DFT results

1. HfGeO$_{4}$ (P1): r2SCAN depth of the self-trapped electron's level 2.56 eV, electron self-trapping energy 1.16 eV, self-trapping energy of an electron on a metal or metalloid 1.16 eV
2. GaSnTaO$_{6}$ (Pbcn): r2SCAN depth of the self-trapped electron's level 0.53 eV, electron self-trapping energy 0.12 eV
3. RbNaLiTlF$_{6}$ (P2$_{1}$): r2SCAN depth of the self-trapped electron's level 3.18 eV, electron self-trapping energy 1.32 eV, self-trapping energy of an electron on a metal or metalloid 1.32 eV
4. Ag$_{2}$Zr(SeO$_{3}$)$_{2}$F$_{2}$ (Cmce): r2SCAN depth of the self-trapped electron's level 1.86 eV, electron self-trapping energy 0.16 eV
5. AgCuAl$_{2}$O$_{4}$ (P-6m2): r2SCAN depth of the self-trapped electron's level 0.41 eV, electron self-trapping energy 0.02 eV, depth of the level of an electron self-trapped on Ag 0.41 eV
6. Cu$_{2}$MgTiO$_{4}$ (P2/c): r2SCAN depth of the self-trapped electron's level 0.64 eV, electron self-trapping energy 0.18 eV
7. Li$_{2}$Nb$_{4}$O$_{11}$ (C2/c): r2SCAN depth of the self-trapped electron's level 0.90 eV, electron self-trapping energy 0.19 eV